First-principles data

Crystal, System, Functional, Remark, Reaction energy (each species adsorbed separately) [eV]
the reaction Zr(CH3CH(CH2)CH3)F3* + H* → ZrF3* + CH3CH(CH3)CH3* on Al-terminated D023-ZrAl3(110), -, optB88-vdW//rev-vdW-DF2, this method puts whole depositions too far uphill, 0.31
reaction SiH4* + Cl* → SiH3* + HCl* on Ir(111) precovered with 7.8 Cl per nm², 1.03 nm² cell, optB88-vdW//rev-vdW-DF2, "not checked against measurements; a pose with a barely broken bond is lower; an adsorbed state may be short-lived; only a state on top of the layer, and a chemisorbed one may have been missed; it may split as it lands; a bond is so stretched that an adsorbate may be little more than its pieces; the layer rearranges into a higher form than its reference, and a lower one may exist; the search may have missed a lower arrangement of the layer", -1.11
surface reaction RhCl(PF3)2* + Al* ⟶ Rh(PF3)2* + AlCl* on the Rh(100) slab, -, r2SCAN+rVV10//rev-vdW-DF2, this method puts whole depositions too far uphill; a bond is so stretched that an adsorbate may be little more than its pieces; a ligand is bound by another atom than usual, -0.55
formation of Al(CH3CH(CH2)CH3)3Cl* and RuCl3* from Al(CH3CH(CH2)CH3)3* and RuCl4* on the Al/Ru termination of RuAl(110), -, optB88-vdW//rev-vdW-DF2, this method puts whole depositions too far uphill, 1.09